| formula | space group | case | method | result |
|---|---|---|---|---|
| InGaSTe | Pm | (001)-plane biaxial strain: +1.6% | MACE-MPA-0 (machine-learned potential) | average volume per atom 31.5 Å^3/atom |
| Ni₃Cu₃Sn₂ | R3̄m | - | SevenNet-l3i5 (machine-learned potential) | average volume per atom 13.7 Å^3/atom |
| AgFeH₄ | Cmmm | - | LDA | density of states within about 0.2 eV of the Fermi energy 0.510 states/eV per atom; spin polarization near E_F -72.11 %; largest on-site spin moment 1.545 μ_B |
| Al₂PAs | R3m | +1.5% (0001) biaxial strain, out-of-plane dimension fixed | PBE | average nearest-neighbor distance ⟨d_NN⟩ 2.430 Å; smallest first-neighbour distance of arsenic 2.479 Å; longest As–X distance (X = first-shell neighbor) 2.491 Å |